crystal	symmetry	case	method	result
Ca2AgAu5Ga4	Immm	-	PET-MAD-S 1.6 (machine-learned potential)	polycrystalline shear wave velocity 1.721 km/s; Debye temperature from elastic wave velocities 214.1 K
tetragonal Mn3Nb2Hf	P4/mmm, No. 123	-	PBEsol	min. optical phonon freq. at Γ (imag. as negative) 76.05 cm-1
La2Ni4ZnGe3	P-4m2	-	HSE06	cell volume per atom 17.0 Å3/atom
Heusler Co2MnGa	Fm-3m	+1% biaxial strain in the (111) plane	PET-OMat-S (machine-learned potential)	cell volume per atom 11.7 Å3/atom
NaCaP	F-43m	-	MN15	computed band gap 3.56 eV
hexagonal CSi3	P-6m2, No. 187	ε_biax = +1.5% in the (0001) plane	MEAM (force field)	cell volume per atom 15.6 Å3/atom
cubic InAu2Y	Fm-3m, No. 225	constrained to the ZrAu2In lattice	SCAN	electronic density of states near the Fermi level (within about 0.2 eV) 0.366 states/eV per atom
trigonal Pt9FeMn2	P-3m1, No. 164	-	PBEsol	ΔEf -0.27 eV atom⁻¹